First-principles data

With MACE-MPA-0 (machine-learned potential), we obtain for arsenic on the silicon site in O1 Si1 Ti3 (Cmcm, No. 63) (sublattice concentration 1/6) a substitution energy E_sub of -0.20 eV.